formula  symmetry  system  method  remark  result
monoclinic hafnium dioxide  P2_1/c  Y(Hf)-Zr(Hf) pair, q = -1  r²SCAN  such values missed their lab check, which had only other elements  ΔEB(Hf 4f) w.r.t. perfect bulk (initial-state approx., 1 atom, 2.7 Å from defect center) -0.26 eV
HfSiO4  I41/amd  P on Si's site next to Si on Hf's site, charge +1  r²SCAN  such values missed their lab check, which had only other elements  ΔEB(Hf 4f) w.r.t. perfect bulk (initial-state approx., 1 atom, 4.8 Å from defect center) 0.28 eV